## [Si(C6H5O7)(OH)3]²⁻ dianion in the aqueous phase, trigonal bipyramidal, singlet, ligand bound by 1 alcohol O and 1 carboxyl O, protonated at carboxyl O; ligand, in any protonation state: citrate
B3LYP-D4/C-PCM with no outer waters results
bond length from Si to the ligand's alcohol O: 1.701 Å
bond length from Si to the ligand's carboxyl O: 1.968 Å
shortest bond length from Si to hydroxide: 1.660 Å
longest bond length from Si to hydroxide: 1.704 Å